Calculated properties

At the rev-vdW-DF2 level, CH3CH(CH3)NC(CH3)N on Al/Ni-terminated NiAl(110) with 12.8 preadsorbed Al atoms/nm² (in-plane cell area 0.94 nm²) (remark: this method missed its lab check on clean surfaces; the surface itself rearranges) shows a formation energy (against CH4(g), NH3(g) and H2(g)) of 2.63 eV and a change in adsorption energy from the clean surface (positive if weaker) of -0.84 eV.
According to r²SCAN, H interstitial close to the Si(001)/HfSiO4 interface (0.2 Å into the amorphous HfSiO4 from interface 1, the upper (001) face of Si against HfSiO4, bonded to 1 Si at charge +1, bonded to 1 Si at charge -1, Fermi level at the VBM of Si, against H2 molecules) (remark: one site in one model; its rebonding leaves an atom further out short of a bond; not checked against measurements) has a formation energy (charge 0) of 1.00 eV.
According to optB88-vdW//rev-vdW-DF2, SiH3SiH2SiH2 coadsorbed with a pre-existing acetylacetonate adlayer (1.9 acac per nm²) on a Ni/Si-terminated NiSi(111) slab (1.54 nm² cell, acac: acetylacetonate) (remark: the same calculation in rev-vdW-DF2 missed its lab check on clean surfaces) has a formation energy (against SiH4(g) and H2(g)) of -0.93 eV.
At the HSE06 (relaxed in HSE06) level, Cl_i defect in amorphous In-Ga-Zn oxide, cation ratio In:Ga:Zn = 2:1:1 (at a site where it relaxes in charge state -1 to a chloride ion with one Cl–Zn bond of 2.30 Å and two Cl–In bonds of 2.74 and 2.85 Å, Fermi level at the CBM, relative to ½Cl2) (remark: a learned potential made the glass; not checked against measurements; one site in one model; includes a lasting rearrangement of the glass) shows a formation energy (charge -1) of -1.39 eV.
According to r²SCAN, a Si vacancy near the SiO2 interface with fully relaxed (001)-oriented Si0.75Ge0.25 (3.8 Å deep on the Si0.75Ge0.25 side of interface 1, 1 Ge + 3 Si nearest neighbours, EF = E_VBM(Si0.75Ge0.25), referenced to elemental Si) (remark: one site in one model; includes a wider rearrangement of the stack; the defect moves or rebonds away from this site; not checked against measurements) has a formation energy (charge 0) of 2.18 eV.
At the r²SCAN level, a near-interface In vacancy at Al2O3 on In-terminated InP(001) (3.5 Å into the InP from interface 1, the upper cation-terminated (001) face of InP against Al2O3, at a site bonded to 4 P, Fermi level at the VBM of InP, against tetragonal In) (remark: one site in one model; includes a wider rearrangement of the stack; not checked against measurements) shows a formation energy (charge -1) of 3.77 eV.
At the optB88-vdW//rev-vdW-DF2 level, NH2NH adsorbed on the Ir(111) surface with 1.9 preadsorbed EtCp ligands per nm² (in-plane cell area 1.61 nm²) (remark: the same calculation in rev-vdW-DF2 missed its lab check on clean surfaces) shows a formation energy (against NH3(g) and H2(g)) of 0.89 eV.
According to r²SCAN, one added water molecule, intact or split into two hydroxyls, in amorphous Ga-Zn oxide (Ga:Zn = 1:1) (at a site beside a void where it rests at charge 0 as two hydroxyls, with O bonded to Ga at 1.92 Å, Zn at 2.12 Å, and O bonded to Zn at 2.07 Å, Zn at 2.13 Å, Zn at 2.20 Å, Fermi level at the conduction band minimum, against water vapour) (remark: a learned potential made the glass; not checked against measurements, and a related check on crystals missed; without dispersion; one site in one model; includes a lasting rearrangement of the glass) has a formation energy (charge 0) of -1.53 eV.